According to r2SCAN+rVV10 on rescaled r2SCAN geometries, interstitial Br in Ti5Si3 [P63/mcm] (most stable site, Br next to 6 Ti, Br taken from HBr with release of H2) (remark: not checked against measurements) has a solution energy (without zero-point energy) of 0.07 eV and a solution energy (with zero-point energy from r2SCAN) of 0.08 eV.

According to DFT-r2SCAN, an O atom (bonded to 3 In; 2.67 Å from the defect) at an O vacancy with one H 2.4 Å away (charge -1; as H on metal; the missing O was bonded to 1 In and 3 Zn; the metals nearest to the vacant site are In at 1.7 Å, Zn at 1.8 Å, Zn at 2.0 Å, Zn at 2.3 Å and In at 3.3 Å) in amorphous In-Zn oxide (In:Zn = 1:3) (remark: such values missed their lab check; a learned potential made the glass; it may ionize in a larger cell; metals trap two of the electrons, and in HSE06 such forms are almost never as stable as charge +1) has a quadrupole coupling C_Q of ¹⁷O of 4.98 MHz and a field-gradient asymmetry η of 0.26.

At the DD-PBE0 on HSE06 geometries level, an Y–W defect pair (Y_Hf–W_Hf) in ordered Hf₀.₅Zr₀.₅O₂ [Pc] (polar orthorhombic phase, Hf and Zr in alternate (001) planes, charge -1, spin 1, about C1 symmetry, nucleus: Hf with 7 O at 2.05 to 2.25 Å, 3.53 Å from the atom with the most spin) (remark: hardly checked against measurements for such a metal; the isotropic part lacks core polarization) shows an isotropic ¹⁷⁷Hf hyperfine coupling a of 4.45 MHz and an axial ¹⁷⁷Hf hyperfine coupling b (A∥ = a + 2b) of 0.29 MHz.

According to r2SCAN+rVV10, octafluorocyclobutane adsorbed on hydroxylated wurtzite ZnO(0001), with 5.6 bridging OH per nm² (not dissociated, surface concentration 0.92E14 cm-2) (remark: the slab has an unscreened polarization field) has a shortest nonbonded distance from adsorbate F to surface Zn of 2.81 Å.

At the DD-PBE0 on HSE06 geometries level, Al on La's site next to Al on La's site in hexagonal La2O3 [P-3m1] (charge +1, spin 1/2, about C1 symmetry, nucleus: Al with 4 O at 1.77 to 1.86 Å and 1 Al at 2.65 Å, part of the defect, 5.96 Å from the atom with the most spin) (remark: the isotropic part lacks core polarization) shows an isotropic ²⁷Al hyperfine coupling a of -0.04 MHz and an axial ²⁷Al hyperfine coupling b (A∥ = a + 2b) of 0.09 MHz.

At the DFT-r2SCAN level, F on N's site with added H near the interface of Si3N4 on the polar faces of GaN (distance from interface 1 1.2 Å, within GaN, (0001) Ga-face in contact with Si₃N₄) (remark: one site in one model; its depth differs with its charge; not checked against measurements) shows a binding energy (positive if bound) relative to a free H atom (charge +2 before and after) of 1.70 eV, a binding energy (positive if bound) relative to a free H atom (Fermi level at the VBM of GaN) of 3.45 eV and a binding energy (positive if bound) relative to a free H atom (Fermi level at mid-gap of GaN) of 2.27 eV.

At the DFT-PBEsol level, adsorbed Si* on the (111) facet of Cu [Fm3̄m] (unreconstructed stepped (332) surface, 11.7 Å wide terraces, close-packed B steps with triangular microfacets, one Si at the terrace center every 7.6 Å parallel to the step, each bound to 3 terrace Cu) (remark: converged only to about 0.04 eV) shows a change in the work function from the clean surface's of 0.05 eV.

According to G0W0@ωB97X-D3(BJ)//ωB97X-D3(BJ), gaseous InEt(hmds) (name: (bis(trimethylsilyl)amido)(ethyl)indium) (remark: not checked against measurements) has a binding energy of occupied level 19 (counted from the highest, with levels of like energy grouped) of 16.1 eV, a binding energy of occupied level 20 (counted from the highest, with levels of like energy grouped) of 19.8 eV, a binding energy of occupied level 21 (counted from the highest, with levels of like energy grouped) of 21.8 eV, a binding energy of occupied level 22 (counted from the highest, with levels of like energy grouped) of 22.1 eV, a binding energy of occupied level 23 (counted from the highest, with levels of like energy grouped) of 22.8 eV and a binding energy of occupied level 24 (counted from the highest, with levels of like energy grouped) of 23.2 eV.

According to DD-RSH-CAM, a Se-for-O substitution (Se_O) in inverse spinel Zn₂SnO₄ [P4₁22] (Wyckoff site 8d, coordinated by 3 Zn and 1 Sn at an average distance of 2.04 Å) (remark: a further charge may be stable) has a highest stable charge of 4 e and a lowest stable charge of 0.00 e.

At the HISS level, a Si vacancy near the interface of Al2O3 on 4H-SiC(0001) (3.3 Å into the 4H-SiC from interface 1, the Si face, (0001), of 4H-SiC against Al2O3, at a site bonded to 4 C, Fermi level at the VBM of 4H-SiC, against Si) (remark: one site in one model; the defect moves or rebonds away from this site; not checked against measurements) shows a formation energy (charge +2) of 3.95 eV, a formation energy (charge +1) of 5.53 eV and a formation energy (charge 0) of 7.98 eV.

At the PBEsol on HSE06 geometries level, the C–vacancy pair (V_Ge–C_Ge) in diamond-cubic Ge (at the measured lattice, charge -3, spin 1/2, about Cs symmetry, nucleus: Ge with 4 Ge at 2.44 to 2.48 Å, 3.55 Å from the atom with the most spin) shows a net spin on the atom (in its Voronoi cell) of 0.030 electrons.

According to r2SCAN ΔSCF on r2SCAN+rVV10 geometries, a surface Ti atom (bonded to 5 O, and to C of the adsorbate; 0.4 Å below the adsorbate-free surface's top heavy atom; one of 2 alike) beside the adsorbed product of the step AlMe2* → AlMe* + Me* (earlier: AlMe3 monomer dissociates at its bond to Me) on clean anatase-TiO₂(101) slab (surface coverage 0.86 nm⁻²) (remark: its lab check passed, but had no case like this; the product may have lower forms; less sure for a transition metal in a compound) has a core-level Ti 2p3/2 binding-energy shift (relative to the substrate's own line) of -0.59 eV, an initial-state part of the Ti 2p3/2 shift (relative to the substrate's own line) of -0.81 eV and a final-state (screening) part of the Ti 2p3/2 shift (relative to the substrate's own line) of 0.22 eV.

At the DFT-r2SCAN level, Os [P6₃/mmc] ((0001)[21̄1̄0] shear loading, all other σij = 0) (remark: past the first instability in r2SCAN) shows a strain energy (at 10.5% shear strain) of 122.5 meV/atom, a strain energy (at 12.2% shear strain) of 161.2 meV/atom, a strain energy (at 14% shear strain) of 202.2 meV/atom, a strain energy (at 15.6% shear strain) of 239.6 meV/atom, a strain energy (at 17.5% shear strain) of 286.0 meV/atom and a strain energy (at 21% shear strain) of 363.3 meV/atom.

At the r2SCAN-D4/SMD//B3LYP-D4 level, H₃PO₄-promoted hydrolysis of the Si-O linkage of Si(OH)₂F-OH in water (microsolvated by 3 extra waters, 1 mol/L etchant, associative route) (remark: this method missed its lab check) shows a Gibbs energy of the fourth transition state relative to the separated reactants (Si-O breaks, 25 °C) of 45.0 kJ/mol and a Gibbs energy of the product complex relative to the separated reactants (25 °C) of 8.7 kJ/mol.

According to harmonic transition-state theory on rev-vdW-DF2, the dissociation of adsorbed RhCl(CO)₂ into adsorbed RhCl(CO) and CO on mixed Al/Rh-terminated RhAl(110) precovered with 15.8 aluminum atoms per nm² (A = 1.01 nm²) (remark: this method missed its lab check on clean surfaces' barriers; the surface itself rearranges; a bond is so stretched that an adsorbate may be little more than its pieces; an adsorbed state may be short-lived; it may split as it lands; the barrier may be far too high, as the path may not begin at the reactant's lowest pose; the saddle has no imaginary mode on a rigid slab; may be too fast, as any rise to the separated fragments isn't counted) has a log10 of the forward rate constant in s⁻¹ (200 °C) of 10.4, a log10 of the forward rate constant in s⁻¹ (300 °C) of 10.7 and a log10 of the forward rate constant in s⁻¹ (400 °C) of 10.9.

According to rev-vdW-DF2 on r2SCAN+rVV10 geometries, one bromine atom on free-standing monolayer hexagonal BN with a Stone–Wales defect (saddle-point configuration for permeation, upper denotes one of the optimized defect's two different faces) (remark: bonds of the sheet break open; new bonds form within the sheet; the guest pulls one of the sheet's atoms from its place; the atom heals the defect) has a net spin moment of 1 μB.

At the DFT-HSE06 level, the Si vacancy (V_Si) near the SiO₂/4H-SiC(11̄00) interface (site coordinated to 4 C in the 4H-SiC layer, at a distance of 3.7 Å from interface 1) (remark: one site in one model; this method missed its lab check) shows an isotropic C-13 hyperfine coupling of the atom with the most spin (charge state -3) of 122.1 MHz.

According to PBEsol on HSE06 geometries, a Sc–Li defect pair (Sc_Al–Li_Al) in wurtzite AlN (charge -1, spin 1/2, about Cs symmetry, nucleus: N with 3 Al at 1.82 to 1.85 Å and 1 Li at 1.95 Å, 3.21 Å from the atom with the most spin, mean of 2 alike) (remark: the sign means little, as η is near 1) has a quadrupole coupling eQVzz/h of ¹⁴N of 0.60 MHz.

At the r2SCAN+rVV10 level, the reaction O-H* + SiH3(NiPr2) → O-SiH3* + HNiPr2 (first ligand exchange) on hydroxylated monoclinic HfO2(-111), with 2.3 terminal OH, 2.3 bridging OH and 2.3 H2O per nm² (1.31 nm² cell) shows a length of the new Si-O bond in the product of 1.66 Å.

At the DFT-r2SCAN level, the recoil ejection of Si from the surface of rearranged form of amorphous Si3N4 with F and NH (kick along the outward normal to the Si atom, which has 4 Si-N bonds to the surface and lies 1.73 Å below the highest atom, 1.16 nm² cell at 0 K) (remark: not checked against measurements; a learned potential made the glass) shows a frozen-atom removal energy (to take neutral Si far away with every atom frozen) of 14.87 eV.

According to r2SCAN molecular dynamics, one impact of a neutral 5 eV F atom on Cl-passivated 2×1 Si(100) surface with each dimer atom capped by a single Cl (normal incidence, impact parameter 1.91 Å to Si (1.2 Å below the top) and 0.14 Å to another Si (2.5 Å below the top), slab at 0 K, depths below the host's highest atom, negative above it) (remark: one trajectory, not a mean) has a distance from the projectile to its nearest atom (at 50.4 fs) of 2.31 Å, a distance from the projectile to its nearest atom (at 57.8 fs) of 1.92 Å, a distance from the projectile to its nearest atom (at 68.1 fs) of 1.37 Å, a distance from the projectile to its nearest atom (at 137.7 fs) of 1.76 Å, a distance from the projectile to its nearest atom (at 179.2 fs) of 1.83 Å and a distance from the projectile to its nearest atom (at 262.7 fs) of 1.78 Å.

At the LAK on r2SCAN geometries level, an O atom (bonded to 3 In and 1 Ga; 2.74 Å from the defect) at an O vacancy (charge 0; the missing O was bonded to 2 In and 1 Ga; nearest metals In at 1.7 Å, In at 1.9 Å, Ga at 2.6 Å, Ga at 3.1 Å and Ga at 3.4 Å) in a-In–Ga–Zn–O with cation ratio In:Ga:Zn = 3:2:1 (remark: such values missed their lab check; a learned potential made the glass) shows a quadrupole coupling C_Q of ¹⁷O of -1.31 MHz.

At the DFT-HSE06 level, a vacancy–O defect pair (V_C–O_C) in 4H-SiC (hk configuration on C sites, total magnetic moment 0 μ_B for q = +2 and 1 μ_B for q = +1) (remark: such energies were too low in their lab check) shows a vertical emission energy if radiative (electron capture at charge +2) of 1.27 eV, a vertical photoionization energy (electron release from charge +1) of 2.40 eV, a vertical emission energy if radiative (hole capture at charge +1) of 0.74 eV and a vertical photoionization energy (hole release from charge +2) of 1.88 eV.

At the rev-vdW-DF2 level, the reaction Ni(CO)4* → Ni(CO)3* + CO* on Ni/Si-terminated NiSi(111) precovered with 6.9 CO per nm² (1.16 nm² cell) (remark: this method missed its lab check on clean surfaces' barriers; the surface itself rearranges; the layer rearranges into a higher form than its reference, and a lower one may exist; it binds differently on the clean surface; the clean surface's value is doubtful) shows an energy of the transition state less that on the clean surface, both relative to the gas of 0.84 eV.

At the DFT-PBEsol level, the band of the O-H stretch of hydrogen-bonded OH bonded to two Al (2 modes per cell) at the reacting site before the step O-H* + HfBr4 → O-HfBr3* + HBr on hydroxylated α-Al₂O₃(0001) with a bridging OH density of 15.3 nm⁻² (simulation cell of 1.4 nm²) (remark: such values missed their lab check in r2SCAN+rVV10) shows a harmonic wavenumber (intensity-weighted mean) of 3402 cm-1.

According to DFT-HSE06, N replacing O near the interface of an amorphous HfO₂ layer on amorphous InGa₃Zn₂O₈ (1.9 Å from interface 1 in a-HfO₂, coordinated by 3 Hf and 1 Zn) (remark: one site in one model; shallow levels aren't counted; includes a wider rearrangement of the stack; a more oxidized form may be more stable) has a stable charge with the Fermi level at the VBM of amorphous InGa3Zn2O8 of 5 e and a stable charge with the Fermi level at the CBM of amorphous InGa3Zn2O8 of -1 e.

At the r2SCAN+rVV10 on rescaled rev-vdW-DF2 geometries level, atomic S on the FM Ni(100) surface (sulfur in the energetically favored site, area density 1.8 nm⁻²) (remark: the same calculation in rev-vdW-DF2 missed its lab check on pure metals) shows an adsorption energy (S taken from gaseous H2S minus H2, negative if exothermic) of -2.93 eV.

According to DFT-HSE06, Pt on Al's site in alpha-AlF3 [R-3c] (remark: this charge state isn't settled) has a distance from the Pt atom to its nearest neighbour, F (charge -1) of 2.12 Å, a displacement of the Pt atom from the lattice site (charge -1) of 0.00 Å, a distance from the Pt atom to its nearest neighbour, F (charge -2) of 1.93 Å, a displacement of the Pt atom from the lattice site (charge -2) of 1.08 Å, a distance from the Pt atom to its nearest neighbour, F (charge -3) of 1.96 Å and a displacement of the Pt atom from the lattice site (charge -3) of 1.29 Å.

According to ωB97M-V/SMD//B3LYP-D4 with no outer waters, the aqueous conversion of [Pd(C3H2O4)2]²⁻ (square planar, singlet, ligand bound by 4 carboxyl O) to [Pd(C3H2O4)2(H2O)]²⁻ (square planar, singlet, ligand bound by 3 carboxyl O) (balanced by liquid water; ligand, in any protonation state: malonate) (remark: not checked against measurements) has a standard Gibbs energy change at 25 °C of 34.0 kJ/mol.

According to HSE06-D3(BJ)//r2SCAN+rVV10 with a CCSD(T) cluster correction, the etch step (*O)3Si(CH3) + HF(g) + NH3(g) → (*O)2SiF(CH3) + *OH + NH3(g) (HF breaking the Si-O back bond, with NH3 as the proton's relay) on α-cristobalite SiO₂(101) with 4.9 Si-CH₃ per nm² (in-plane cell area of 1.63 nm²) (remark: r2SCAN+rVV10 missed its lab check on barriers; the saddle may be that of another motion) has an activation barrier (from the adsorbed state) of 1.24 eV, a transition-state energy (relative to the separated reactants) of 0.39 eV, a reverse barrier (from the adsorbed products) of 0.39 eV and an overall barrier (largest rise from any state to a later one, desorption included) of 1.24 eV.

At the r2SCAN molecular dynamics level, the recoil ejection of O from the surface of clean Ru(0001) + 7.9 O/nm² (5.819 eV O recoil perpendicular to and away from the surface, outermost site, 3 O–Ru surface bonds, cell area 0.76 nm², 0 K, one run) shows a greatest force pulling the O back of 4.95 eV/Å, a rise of the O at the greatest force of 0.71 Å, an angle of its flight from the normal (as the O comes clear) of 1 degrees, a kinetic energy of its lateral motion (as the O comes clear) of 0.00 eV, a kinetic energy of the slab (as the O comes clear) of 0.15 eV and a largest displacement in the slab (as the O comes clear) of 0.18 Å.

According to HISS, Rh in an interstitial position (Rhᵢ) in zinc blende GaAs [F4̄3m] (M_tot = 1 μ_B at q = 0, M_tot = 0 μ_B at q = -1) (remark: such values missed their lab check) has a relaxation energy (charge 0, from the geometry of charge -1) of 0.44 eV and a relaxation energy (charge -1, from the geometry of charge 0) of 0.58 eV.